ZrMnSi [Pnma, #62] was studied in r2SCAN, where its % change in a per 1% change in cell volume equals 0.32, its per cent change in b-axis length for a unit-cell volume change of 1 per cent equals 0.30 and its axial strain ε_c (%) at a volume strain of 1% equals 0.38.
YCu₂Ge₂ [I4/mmm, #139] was studied in r2SCAN, where its % change in a per 1% change in cell volume equals 0.35 and its axial strain ε_c (%) at a volume strain of 1% equals 0.30.
Within r²SCAN+U, NiWO4 [P2/c] is found to have a % change in a per 1% change in cell volume of 0.41, a per cent change in b-axis length for a unit-cell volume change of 1 per cent of 0.33 and an axial strain ε_c (%) at a volume strain of 1% of 0.27.
Within r²SCAN+rVV10, In₂SnSe [I4̄2d, #122] is found to have a % change in a per 1% change in cell volume of 0.35 and an axial strain ε_c (%) at a volume strain of 1% of 0.30.
Within r2SCAN, BaPdSn₃ [I4mm, #107] is found to have a % change in a per 1% change in cell volume of 0.34 and an axial strain ε_c (%) at a volume strain of 1% of 0.32.
Within r2SCAN, EuZn2Ge2 [P4/nmm] is found to have a % change in a per 1% change in cell volume of 0.35 and an axial strain ε_c (%) at a volume strain of 1% of 0.30.
Within r2SCAN, SmAuSn [P6₃mc, #186] is found to have a % change in a per 1% change in cell volume of 0.25 and an axial strain ε_c (%) at a volume strain of 1% of 0.51.
AgBiS₂ (silver bismuth sulphide) [R3̄m, #166] was studied in r2SCAN, where its % change in a per 1% change in cell volume equals 0.25 and its axial strain ε_c (%) at a volume strain of 1% equals 0.50.
MgRu₂O₈ [P1, #1] was studied in r²SCAN+rVV10, where its % change in a per 1% change in cell volume equals 0.30, its per cent change in b-axis length for a unit-cell volume change of 1 per cent equals 0.19 and its axial strain ε_c (%) at a volume strain of 1% equals 1.01.
Within r²SCAN+rVV10, Zr₅Te₆ [P3̄m1, #164] is found to have a % change in a per 1% change in cell volume of 0.34 and an axial strain ε_c (%) at a volume strain of 1% of 0.31.
Within r2SCAN, Ca₃Ga₂N₄ [C2/c, #15] is found to have a % change in a per 1% change in cell volume of 0.29, a per cent change in b-axis length for a unit-cell volume change of 1 per cent of 0.31 and an axial strain ε_c (%) at a volume strain of 1% of 0.41.
Mg₂In [P6̄2m, #189] was studied in r2SCAN, where its % change in a per 1% change in cell volume equals 0.29 and its axial strain ε_c (%) at a volume strain of 1% equals 0.41.
SnGe₃Te₄ [Pmmm, #47] was studied in r²SCAN+rVV10, where its % change in a per 1% change in cell volume equals 0.33, its per cent change in b-axis length for a unit-cell volume change of 1 per cent equals 0.34 and its axial strain ε_c (%) at a volume strain of 1% equals 0.33.
Ba₂NdCu₂NbO₈ [P4/mmm, #123] was studied in r2SCAN, where its % change in a per 1% change in cell volume equals 0.20 and its axial strain ε_c (%) at a volume strain of 1% equals 0.61.
Sb2TeSe2 [R-3m] was studied in r²SCAN+rVV10, where its % change in a per 1% change in cell volume equals 0.16 and its axial strain ε_c (%) at a volume strain of 1% equals 0.68.
Within r2SCAN, AgS₂O₇ (silver(II) pyrosulfate) [P1̄, #2] is found to have a % change in a per 1% change in cell volume of 0.07, a per cent change in b-axis length for a unit-cell volume change of 1 per cent of 0.54 and an axial strain ε_c (%) at a volume strain of 1% of 0.30.
Sr₄Cr₃O₁₀ [I4/mmm, #139] was studied in r²SCAN+U, where its % change in a per 1% change in cell volume equals 0.35 and its axial strain ε_c (%) at a volume strain of 1% equals 0.31.
Within r²SCAN+rVV10, β-TeO2 [Pbca] is found to have a % change in a per 1% change in cell volume of 0.11, a per cent change in b-axis length for a unit-cell volume change of 1 per cent of 0.14 and an axial strain ε_c (%) at a volume strain of 1% of 0.76.
eta2-CuAl [C2/m] was studied in r2SCAN, where its % change in a per 1% change in cell volume equals 0.38, its per cent change in b-axis length for a unit-cell volume change of 1 per cent equals 0.30 and its axial strain ε_c (%) at a volume strain of 1% equals 0.40.
Within r2SCAN, Na6ZnS4 [P63mc] is found to have a % change in a per 1% change in cell volume of 0.29 and an axial strain ε_c (%) at a volume strain of 1% of 0.41.
double perovskite Sr₂YSbO₆ was studied in r2SCAN, where its % change in a per 1% change in cell volume equals 0.32, its per cent change in b-axis length for a unit-cell volume change of 1 per cent equals 0.35 and its axial strain ε_c (%) at a volume strain of 1% equals 0.33.
Within r2SCAN, Ca2TiO4 [Pnma] is found to have a % change in a per 1% change in cell volume of 0.48, a per cent change in b-axis length for a unit-cell volume change of 1 per cent of 0.34 and an axial strain ε_c (%) at a volume strain of 1% of 0.18.
Within r²SCAN+U, K2NiF4-type Sr₂FeO₄ is found to have a % change in a per 1% change in cell volume of 0.36 and an axial strain ε_c (%) at a volume strain of 1% of 0.29.
Within r2SCAN, NbFe6Ge6 [P6/mmm] is found to have a % change in a per 1% change in cell volume of 0.33 and an axial strain ε_c (%) at a volume strain of 1% of 0.33.